First-principles data

According to SevenNet-l3i5 (machine-learned potential), Al3AuRu2 (Cmmm, no. 65) has a VRH shear modulus G of 38.99 GPa, a Hill-averaged Young's modulus of 108.8 GPa, a ν_VRH of 0.395, a longitudinal sound speed in the polycrystalline material of 4.936 km/s, a speed of sound (shear waves, polycrystal) of 2.058 km/s and a Debye temperature Θ_D from the average sound velocity of 284.7 K. At the SevenNet-l3i5 (machine-learned potential) level, MnP-type NiSi (Pnma, no. 62) (uniaxially strained by +2% along [100], zero transverse strain) shows a lowest zone-center optical phonon frequency (negative if imaginary) of 126.7 1/cm. According to DD-RSH-CAM, Cd4BeMgSe2Te4 (C2, no. 5) has a calculated energy gap of 2.1 eV. At the AK13 level, CsIrSe2 (P-3m1) shows an ε_∞ (isotropic average) of 8.017 and a static refractive index n(0) averaged over directions of 2.831.